Within r2SCAN with HSE06's shift, amorphous In54Sn31Zr15 oxide (remark: a learned potential made the glass) is found to have a refractive index n at λ = 633 nm of 2.100.
Within r2SCAN with HSE06's shift, amorphous Zn43Sn38Ga19 oxide (remark: a learned potential made the glass) is found to have a refractive index n at λ = 633 nm of 2.049.
In2O3-Ga2O3-ZnO-SnO2 glass (molar ratio 29.5:22:28.8:19.7) was studied in r2SCAN with HSE06's shift (remark: a learned potential made the glass), where its refractive index n at λ = 633 nm equals 2.064.
ZnO-SiO2-WO3 glass (molar ratio 66:19:15) was studied in r2SCAN with HSE06's shift (remark: a learned potential made the glass), where its refractive index n at λ = 633 nm equals 1.870.
amorphous Zn60In40 oxide was studied in r2SCAN with HSE06's shift (remark: a learned potential made the glass), where its refractive index n at λ = 633 nm equals 2.146.
amorphous In54Zn46 oxide was studied in r2SCAN with HSE06's shift (remark: a learned potential made the glass), where its refractive index n at λ = 633 nm equals 2.168.
In0.92Sn0.08O1.54 glass was studied in r2SCAN with HSE06's shift (remark: a learned potential made the glass), where its refractive index n at λ = 633 nm equals 2.160.
SnO2-MgO-Ga2O3-In2O3 glass (molar ratio 63.3:23.7:9:4) was studied in r2SCAN with HSE06's shift (remark: a learned potential made the glass), where its refractive index n at λ = 633 nm equals 1.994.